{"formula": "Ba2LaAl2P4", "sg": "C2/m, no. 12", "xc": "r²SCAN+rVV10", "optical absorption per unit volume of a small spherical particle in water between 400 and 700 nm [μm²/μm³]": 6.8, "optical absorption per unit volume of a small spherical particle in water between 700 and 1350 nm [μm²/μm³]": 7.9}
{"formula": "MnPt2", "sg": "Cmcm", "xc": "r2SCAN", "C11 [GPa]": 260, "C12 [GPa]": 169, "C13 [GPa]": 170, "C22 [GPa]": 270, "C23 [GPa]": 159, "C33 [GPa]": 290}